Simulation summary

At the DFT (PBE) level, ScIn2Al3N6 (P3m1) shows a bulk modulus of 153 GPa.

At the DFT (PBE) level, Al4MgZnO8 (F-43m) shows a bulk modulus of 186 GPa.

At the PET-OMAD-S (machine-learned potential) level, YNb5VSn6 (Cmm2) shows a bulk modulus of 119 GPa.

At the SevenNet-0 (machine-learned potential) level, Sr5P3O12 (P-1) shows a bulk modulus of 65 GPa.

According to DFT (PBE), PbSb2O6 (P-31m) has a bulk modulus of 93 GPa.

According to GFN1-xTB (tight binding), B6N3As2P (P31m) has a bulk modulus of 218 GPa.

At the DFT (PBEsol) level, Mg2HfTiO6 (P4/mmm) shows a bulk modulus of 186 GPa.

At the PET-OMat-S (machine-learned potential) level, CoIr3 (Pm-3m) shows a bulk modulus of 271 GPa.

According to SevenNet-l3i5 (machine-learned potential), Ba3SrZr4O12 (Pm) has a bulk modulus of 142 GPa.

According to MACE-MPA-0 (machine-learned potential), In2GaTe3 (P-3m1) has a bulk modulus of 38 GPa.

According to PET-OMAD-S+D3(BJ) (machine-learned potential), ordered GaP0.4As0.6 (Imm2) has a bulk modulus of 75 GPa.

At the DFT (PBEsol) level, TaMoN2 (P3m1) shows a bulk modulus of 261 GPa.

At the SevenNet-l3i5+D3(BJ) (machine-learned potential) level, Rb2KB2Ta3O12 (Amm2) shows a bulk modulus of 157 GPa.

At the PET-OMAD-S (machine-learned potential) level, Pd5PtGe3 (Amm2) shows a bulk modulus of 171 GPa.

At the DFT (PBE) level, In2PN (P-4m2) shows a bulk modulus of 82 GPa.

At the MACE-MPA-0+D3(BJ) (machine-learned potential) level, ordered Sn0.75Si0.25S2 (C2/m) shows a bulk modulus of 44 GPa.

According to PBE+D3(BJ), CsRbMg2Cl6 (P-6m2) has a bulk modulus of 17 GPa.

At the DFT (PBE) level, LaSeBr (Pnma) shows a bulk modulus of 36 GPa.

At the PET-MAD-S 1.6 (machine-learned potential) level, HfMoAs4 (Cm) shows a bulk modulus of 106 GPa.

At the DFT (PBEsol) level, Be2CdZnTeSe3 (Cm) shows a bulk modulus of 63 GPa.

At the PET-OMat-S (machine-learned potential) level, InGaNAs (P3m1) shows a bulk modulus of 79 GPa.

According to PET-OMAD-S (machine-learned potential), BaSrCd2 (Fm-3m) has a bulk modulus of 26 GPa.

At the DFT (PBEsol) level, ScAl3O6 (R3) shows a bulk modulus of 219 GPa.

At the PET-OMat-S (machine-learned potential) level, MgHg3Ge2Se8 (C2) shows a bulk modulus of 27 GPa.